Calculated properties

formula & space group & system & theory & remark & result \\
\hline
Al$_3$Ga$_3$AsP$_5$ & P1 & under 2 GPa & HSE06@PBE & - & calculated smallest direct gap 2.281 eV \\
wolframite-type TaScO$_4$ & P2/c & - & PET-MAD-S 1.6+D3(BJ) (machine-learned potential) & without LO-TO splitting & highest zone-center phonon frequency 810 cm-1 \\